Simulation summary

formula; system; functional; remark; E_seg^FS (substitutional site in bulk Mo → as-cleaved surface site, negative = bound) [eV]
Ge impurity at the Σ9 (114)[1-10] symmetric tilt grain boundary in body-centered cubic Mo; one solute atom per 0.84 nm²; r²SCAN; not checked against measurements; -2.35